Simulation summary

According to r2SCAN-D4//ωB97X-D3(BJ), the gas-phase dissociative electron attachment e⁻ + ZrCl3(hfac) → ZrCl3 + hfac⁻ (hfac: hexafluoroacetylacetonato) (remark: not checked against measurements) has a thermodynamic threshold (T = 0 K) of 1.04 eV.
At the CCSD(T)//ωB97X-D3(BJ) level, the gas-phase reaction Hf(NH2)2Cl2 + NH3 → Hf(NH2)3Cl + HCl (remark: the same calculation in ωB97M-V missed its lab check on transition metals' reaction enthalpies) shows an enthalpy change of the reaction at 298 K of 90.2 kJ/mol.